formula  symmetry  method  result
W4Mo3  C2/m  EAM (force field)  softest optical mode frequency at q = 0 (negative if unstable) 135.8 cm⁻¹
Ru2PtAl3  P4/mmm  PBEsol  softest optical mode frequency at q = 0 (negative if unstable) 89.06 cm⁻¹
CrRh2  I4_1/amd  PET-OMat-S (machine-learned potential)  softest optical mode frequency at q = 0 (negative if unstable) 89.77 cm⁻¹
La6SbBi5  C2/m  PBEsol  softest optical mode frequency at q = 0 (negative if unstable) 53.21 cm⁻¹
Pd3AuZn4  P4/mmm  PBEsol  softest optical mode frequency at q = 0 (negative if unstable) 54.01 cm⁻¹
CsRbO  R3m  PBEsol  softest optical mode frequency at q = 0 (negative if unstable) 63.38 cm⁻¹
TaMoN  R3m  PBEsol  softest optical mode frequency at q = 0 (negative if unstable) 109.7 cm⁻¹
V6Mo2Mn  C2/m  PBEsol  softest optical mode frequency at q = 0 (negative if unstable) 146.2 cm⁻¹
CdHg2SSe2  Cmc21  PET-OMAD-S (machine-learned potential)  softest optical mode frequency at q = 0 (negative if unstable) 20.10 cm⁻¹
LiVTiSe4  Cm  MACE-MPA-0 (machine-learned potential)  softest optical mode frequency at q = 0 (negative if unstable) 73.82 cm⁻¹
δ-platinum dibismuthide  -  SevenNet-l3i5 (machine-learned potential)  softest optical mode frequency at q = 0 (negative if unstable) 37.22 cm⁻¹
Ca5ZnPb3  P6_3/mcm  PBEsol  softest optical mode frequency at q = 0 (negative if unstable) -44.87 cm⁻¹
TlCdAsBr6  P312  PBEsol  softest optical mode frequency at q = 0 (negative if unstable) 22.61 cm⁻¹
Cu5Al2  R-3m  EAM (force field)  softest optical mode frequency at q = 0 (negative if unstable) 55.00 cm⁻¹
MgSc2In  Pmmm  PET-OMat-S (machine-learned potential)  softest optical mode frequency at q = 0 (negative if unstable) 117.8 cm⁻¹
Zr3Se4Te2  C2/m  rVV10  softest optical mode frequency at q = 0 (negative if unstable) 51.42 cm⁻¹
Sr8N4O  F-43m  vdW-DF-cx  softest optical mode frequency at q = 0 (negative if unstable) 81.40 cm⁻¹
NbWMn4  P-3m1  PBEsol  softest optical mode frequency at q = 0 (negative if unstable) 91.12 cm⁻¹
V3Mo  Cmcm  PBEsol  softest optical mode frequency at q = 0 (negative if unstable) 181.7 cm⁻¹
Ir5Rh4  I4/mmm  PBEsol  softest optical mode frequency at q = 0 (negative if unstable) 118.6 cm⁻¹
CoPdNi4  P3m1  EAM (force field)  softest optical mode frequency at q = 0 (negative if unstable) 57.77 cm⁻¹
NiAgCu2  R-3m  PET-OMat-S (machine-learned potential)  softest optical mode frequency at q = 0 (negative if unstable) 62.69 cm⁻¹
Pd4CuIn  C2/m  PBEsol  softest optical mode frequency at q = 0 (negative if unstable) 103.7 cm⁻¹
MgZrSb  I4/mmm  PBEsol  softest optical mode frequency at q = 0 (negative if unstable) 86.34 cm⁻¹
YClBr2  C2/m  PET-OMat-S+D3(BJ) (machine-learned potential)  softest optical mode frequency at q = 0 (negative if unstable) 40.62 cm⁻¹
Ta2Mo5  I4/mmm  EAM (force field)  softest optical mode frequency at q = 0 (negative if unstable) 74.09 cm⁻¹
CuSnSb  P3m1  r2SCAN  softest optical mode frequency at q = 0 (negative if unstable) 92.04 cm⁻¹
Ca3Ni2Ga3  C2/m  PBEsol  softest optical mode frequency at q = 0 (negative if unstable) 27.86 cm⁻¹
Pd8SnSb2  C2/m  PBEsol  softest optical mode frequency at q = 0 (negative if unstable) 56.57 cm⁻¹
Ca2NbN3  C2/c  PBEsol  softest optical mode frequency at q = 0 (negative if unstable) 80.26 cm⁻¹; one-third of the trace of the high-frequency dielectric tensor 6.904; mean long-wavelength refractive index 2.628
BaSr4Zn  P4/mmm  PBEsol  softest optical mode frequency at q = 0 (negative if unstable) 30.42 cm⁻¹
MgIn2As2  P6_3/mmc  PET-OMat-S (machine-learned potential)  softest optical mode frequency at q = 0 (negative if unstable) 26.10 cm⁻¹